First-principles data

Compound & Space group & Case & Functional & Result \\
\hline
Y2AuS & Cmcm & - & GGA-PBEsol & ρ$_{calc}$ 7.67 g/cm3; decomposition energy ΔE$_{d}$ (compound minus competing phases) 17 meV atom⁻¹; density of states at the Fermi level 0.52 per eV per atom \\
NiOsO4 & Cmmm & - & r2SCAN+U & max. atomic moment 1.63 μ_B; volume magnetization μ$_{0M}$ 0.00 T; energetic preference for ferromagnetism over the lowest-lying alternative ordering -28 meV per magnetic atom \\
Ga(SH)S & Pna21 & (210) surface & r²SCAN & specific surface energy 0.23 J/m² \\
Mg$_{2}$ZnWO$_{6}$ & No. 146 & - & HSE & E$_{form}$ -2.30 eV atom⁻¹ \\
(HI)(I2) & P21/c & - & r2SCAN+rVV10 & magnetic moment per atom 0.00 μB/atom \\
Ta$_{2}$MnAl$_{3}$ & No. 166 & - & r²SCAN & max. atomic moment 2.91 μ_B; volume magnetization μ$_{0M}$ 0.00 T; spin polarization ratio at the Fermi energy (absolute value) 0.00 %; energetic preference for ferromagnetism over the lowest-lying alternative ordering -13 meV per magnetic atom \\
Cu$_{3}$Zn & No. 139 & - & r²SCAN & ρ$_{calc}$ 8.94 g/cm3; decomposition energy ΔE$_{d}$ (compound minus competing phases) -4 meV atom⁻¹; cohesive energy 3.36 eV atom⁻¹; density of states at the Fermi level 0.27 per eV per atom \\
silicon oxide phosphate & No. 148 & - & r2SCAN+rVV10 & magnetic moment per atom 0.00 μB/atom \\
ScNi$_{2}$Ge$_{3}$ & No. 139 & - & GGA-PBEsol & volume 15.3 Å³/atom \\
SrAl$_{2}$Se$_{4}$ & No. 70 & - & HSE & calculated band gap 3.94 eV \\
TaBeGa & No. 12 & - & the RPA on formation and cohesion (on r2SCAN's orbitals) & RPA atomization energy per atom 5.01 eV atom⁻¹; E$_{f}$ (RPA) -0.34 eV atom⁻¹ \\
RbBiS$_{2}$ & No. 166 & - & r2SCAN+rVV10 & ρ$_{calc}$ 5.25 g/cm3; decomposition energy ΔE$_{d}$ (compound minus competing phases) -54 meV atom⁻¹; cohesive energy 3.32 eV atom⁻¹ \\
Ni$_{2}$V$_{4}$O$_{9}$ & No. 9 & transition: Curie & HSE06 fit to orders & θ$_{CW}$ (HSE06, fit to magnetic configurations) -99 K \\
AlGeO$_{3}$ & No. 162 & - & r²SCAN & magnetic moment per atom 0.00 μB/atom \\
ZnNi$_{9}$O$_{10}$ & No. 2 & - & r2SCAN+DMFT at 600 K, paramagnetic & maximum DMFT instantaneous local moment √⟨m_z²⟩ 1.91 μ_B; largest PM-state long-lived site magnetic moment along one axis calculated with DMFT 1.90 μ_B; paramagnetic bandgap E$_{g}$ calculated with DMFT 4.59 eV \\
B$_2$Ti$_2$Zn & Cmmm & - & r²SCAN & E$_{form}$ -0.77 eV atom⁻¹ \\